First-principles data

- Cu2Zn4AlSi (copper zinc aluminum silicide) (P-6m2, No. 187): r2SCAN+SOC E_form 0.07 eV/atom
- CsNa2InCl6 (cesium sodium indium chloride) (R3, No. 146): optB88-vdW (remark: doubtful: it includes the strain energy of another functional's geometry) E_form -1.79 eV/atom
- Ba-Mg-Ag compound BaMg2Ag4 (I4/mmm, No. 139): DFT-PBEsol E_form -0.22 eV/atom
- Ga4Te5Se (P1): hybrid DFT (HSE06) E_form -0.47 eV/atom
- Na2RuBr6 (sodium ruthenium bromide) (Fm-3m, No. 225): DFT (LDA) (remark: doubtful: it includes the strain energy of another functional's geometry) E_form -1.02 eV/atom
- Cd2Si2AsN3 (C2, No. 5): DFT (r2SCAN) (remark: doubtful: it relaxed to a cell whose proportions differ from the given one's by over 8%) E_form -0.49 eV/atom
- CuSc2AsS2 (I-4m2, No. 119): PET-OMAD-S (machine-learned potential) E_form -1.07 eV/atom
- Cd4HgZnS6 (cadmium mercury zinc sulfide) (P3m1, No. 156): r2SCAN+SOC E_form -0.74 eV/atom